First-principles data

## system of one N2 molecule and an unsupported graphene layer with a naphthalene-like C10 unit cut out and each of the 8 rim atoms functionalized with one H, at the transition state for permeation
r²SCAN+rVV10 results
distance of its centre of mass from the sheet's mid-plane: 0.02 Å
lateral distance of its centre of mass from the defect's centre: 0.01 Å
acute angle between the molecule's axis and the sheet's normal: 25 degrees
Bader charge of the molecule: -0.01 e
shortest distance from the molecule's N to the sheet's H: 2.41 Å
N-N bond length in the molecule: 1.099 Å